- In₂GaAl₃P₆ (P3m1, trigonal), silicon dopant on an indium site (Si(In)) (site 1 of 2), 1 in every 6 substituted: DFT (PBEsol) theoretical largest spacing between adjacent energy levels near the Fermi level 0.987 eV, theoretical E_gap (HOMO-LUMO) 0.000 eV
- Ag₂BiAlS₄ (Pmn2₁, orthorhombic), lead dopant on a silver site (Pb(Ag)), 1 in every 8 substituted: hybrid DFT (HSE06) theoretical largest spacing between adjacent energy levels near the Fermi level 1.417 eV, theoretical E_gap (HOMO-LUMO) 0.000 eV
- CaCuW₂O₈ (P1̄, triclinic), neutral copper-on-tungsten antisite defect (Cu(W)), cell size N_atoms = 36: hybrid DFT (HSE06) (remark: doubtful) theoretical largest spacing between adjacent energy levels near the Fermi level 1.894 eV
- ordered Cd₀.₂Zn₀.₈O (I4̄, tetragonal): DD-RSH-CAM theoretical largest spacing between adjacent energy levels near the Fermi level 3.096 eV, theoretical E_gap (HOMO-LUMO) 3.096 eV